Computed values

When BaPtAs2 in Cm is calculated with r2SCAN+rVV10, the plasma energy is 0.98 eV, the root-mean-square Fermi velocity is 3.10 ×10⁵ m/s, the figure of merit ρ0λ is 169 ×10⁻¹⁶ Ω m², the minimum plasma frequency is 0.63 eV, the maximum plasma frequency is 1.18 eV and the best-axis ρλ is 119 ×10⁻¹⁶ Ω m².
We ran r²SCAN on VFeAlC in P-3m1 and found that its plasma energy is 3.07 eV, its root-mean-square Fermi velocity is 2.79 ×10⁵ m/s, its figure of merit ρ0λ is 15.9 ×10⁻¹⁶ Ω m², its minimum plasma frequency is 0.52 eV, its maximum plasma frequency is 3.74 eV and its best-axis ρλ is 10.7 ×10⁻¹⁶ Ω m².